First-principles data

B–O bond cleavage in adsorbed BO on W(110), leaving B* and O*; optB88-vdW//rev-vdW-DF2 (remark: not checked against measurements); reaction energy (each species adsorbed separately) -0.40 eV
amorphous InZnO_x (In/Zn = 5/1), In atom (bonded to 6 O; 2.21 Å from the defect) at an O vacancy (charge +2; the missing O was bonded to 4 In; nearest metals In at 2.1 Å, In at 2.2 Å, In at 2.3 Å, In at 2.3 Å and In at 3.4 Å); LAK on r2SCAN geometries (remark: such values missed their lab check, which had only other elements; a learned potential made the glass; includes a lasting rearrangement of the glass); quadrupole coupling C_Q of ¹¹⁵In 173 MHz
amorphous phase of TiO₂, one He atom, at one cell's lowest site, centred 2.35 Å from the nearest atom of the undisturbed glass, closest contact He to O 2.41 Å, at rest; r2SCAN+rVV10 (remark: a learned potential made the glass); Bader charge of He -0.02 e; largest displacement of an atom of the glass 0.06 Å; strain energy of the glass 0.01 eV
[Ag(H₂O)₅]⁺ in aqueous solution, trigonal bipyramidal, singlet; ωB97M-V/SMD//B3LYP-D4 with no outer waters (remark: a structure keeps a stray imaginary mode); Wiberg bond order from Ag to water 0.09
diffusion of the Al self-interstitial in bulk θ-CuAl2; RPBE+D4 (remark: the same calculation in r2SCAN missed its lab check; the defect's lowest form includes an antisite, and might come apart); migration barrier 0.89 eV
interstitial-type O defect near the boundary of non-crystalline Al₂O₃ on non-crystalline InGa₃Zn₂O₈, 0.9 Å into the amorphous InGa3Zn2O8 from interface 2, bonded to 1 Al + 1 Ga + 1 O at charge +2, bonded to 1 Ga + 1 In + 1 Zn at charge -2; HISS (remark: one site in one model; the same calculation in HSE06 missed its lab check); transition level above valence band of amorphous InGa3Zn2O8 (+2/0) 1.28 eV
zinc blende AlN with Sc on 4.17% of the cation sites, stress-free, one quasi-random Al46Sc2N48 cell; r2SCAN+rVV10; mean Bader charge of Al 2.49 e; mean Bader charge of Sc 1.87 e; mean Bader charge of N -2.46 e
SiH₂CH₃(ads) on hex. MoSi₂(101̄1) (Si-term.); RPBE//rev-vdW-DF2 (remark: the same calculation in rev-vdW-DF2 missed its lab check; some starts fell apart, so it may be short-lived); formation energy (against CH4(g), SiH4(g) and H2(g)) 0.08 eV
α-Al2O3 (R-3c), Mg on Al's site next to a vacancy of O, charge -1, atom: Al with 5 O at 1.88 to 2.08 Å, 1.7 Å from the defect; r2SCAN meta-GGA (remark: the vacancy's electrons may be shared out unevenly); Bader charge of Al (ground state) 1.26 e; change in the Bader charge of Al (from the perfect crystal) -1.25 e
InGaZnO₄ (No. 10), In-site vacancy (V_In), Ga and Zn ordered in rows, charge -2, spin 1/2, on the In site with 6 O at a mean 2.19 Å, about Cs symmetry, nucleus: In with 6 O at 2.11 to 2.29 Å, 3.97 Å from the atom with the most spin, mean of 2 alike; r2SCAN on HSE06 geometries (remark: the isotropic part lacks core polarization); isotropic ¹¹⁵In hyperfine coupling a -9.62 MHz; axial ¹¹⁵In hyperfine coupling b (A∥ = a + 2b) 0.22 MHz
Pca2_1 HfO₂ (001) slab in vacuum (6 cation layers), polar axis c, with 2 × (OH⁻ added on the positive face and H⁺ added on the negative face) per 26 Å² cell, faces named by its polarization as cut; PBEsol on r2SCAN+rVV10 geometries (remark: not checked against measurements; the film left that phase as it relaxed, and what it became depends on the search; sensitive to the arrangement of H); vacuum level at the polarization's positive face minus that at its negative face 0.00 eV
H-passivated Ge(100)-2×1 surface with H–Ge–Ge–H dimers, ordered monolayer of the alkyne C12H5F17 (Ge-H* + R-C≡CH → Ge-CH=CHR*, R = 1H,1H,2H,2H-perfluorodecyl), 3.13 molecules per nm², 2 per cell; BEEF-vdW on rev-vdW-DF2 geometries (remark: not checked against measurements); reaction energy per molecule (from the uncoated surface and the gas, negative if favourable) -2.61 eV